At the r²SCAN+rVV10//rev-vdW-DF2 level, the reaction C2H5* → CH3CH* + H* on Si-terminated tetragonal WSi2(112) (remark: not checked against measurements; the surface itself rearranges) shows a ΔE_rxn (species adsorbed separately) of 0.33 eV.
At the PBEsol level, randomly placed Ca vacancies in Al2Ca (Fd-3m) (5.9 per 100 lattice sites, or 18% of the Ca sites) shows a density ρ of 2.35 g/cm^3 and a volume dilatation referred to a perfect lattice of as many sites (uncertain by no less than 0.5 percentage points) of -1.8 %.
At the r²SCAN+rVV10 level, polar orthorhombic (Pca21) Hf0.5Zr0.5O2 with La on 6.25% of the cation sites, Y on 6.25% of the cation sites and compensating vacancies on 3.12% of the O sites (stress-free, one quasi-random Hf14Zr14La2Y2O62 cell, uniform polarization reversal with oxygen crossing the cation planes, through Pbcm) (remark: not checked against measurements) shows an energy barrier for polarization reversal of 157.7 meV per formula unit, an energy of the switched state relative to the initial state, with the dopant sites unchanged of 36.7 meV per formula unit and a Psp (half the switching charge along c) of 70.2 μC cm⁻².
At the rev-vdW-DF2//r²SCAN+rVV10 level, the reaction O-H* + SiMe3(NMe2) → O-SiMe3* + HNMe2 (first ligand exchange) on amorphous SiO2 with a surface OH concentration of 4.1 per nm² (in-plane supercell area 1.45 nm²) (remark: r2SCAN+rVV10 missed its lab check on barriers; a barrierless path may exist; a higher saddle may lie on the way; one patch of a glass that a learned potential made; the saddle covers only a later part of the step) shows an activation barrier from the start of the path of 0.81 eV, a transition-state energy relative to the separated reactants of -0.59 eV, an Ea,rev (from adsorbed products) of 0.80 eV and an overall activation energy, largest rise from any state to a later one, with desorption included of 0.81 eV.
At the DD-r²SCAN level, Mg_Ga in beta-Ga2O3 (C2/m, no. 12) (Ga site type: 6 × O at mean 2.00 Å, spin polarization 1 μB at q = 0 and 0 μB at q = -1) (remark: this level is far from its measurements) shows a total mass-weighted distortion ΔQ (0/-1) of 2.79 amu^½ Å and a largest single-atom relaxation between charge states 0 and -1 of 0.22 Å.
According to r²SCAN+rVV10//rev-vdW-DF2, the reaction cyclo[C(CH(CH3)2)CHCC(CH3)(O)CHCH]* + O* → cyclo[C(CH(CH2)(CH3))CHCC(CH3)(O)CHCH]* + OH* on Ru(10-15) (remark: not checked against measurements) has a ΔE_rxn (species adsorbed separately) of 0.01 eV.
According to B2GP-PLYP-D3(BJ)//ωB97X-D3(BJ), the gas-phase dissociative ionization e⁻ + AlF3(py) → AlF3 + pyridine⁺ + 2 e⁻ (py: pyridine) (remark: not checked against measurements) has a reaction threshold energy from thermochemistry at 0 K of 10.99 eV.
According to rev-vdW-DF2//r²SCAN+rVV10, the reaction MoO2Cl2 → MoO2Cl* + Cl* at a full inhibitor layer of diethyl sulfide (bound by Et2S → C2H5S* + C2H5*; 2.2 per nm²), less one molecule per cell, on bare TiN(100) (1.78 nm² cell) (remark: not checked against measurements) has a final-state energy with products adsorbed, relative to reactants at infinite separation of -3.32 eV.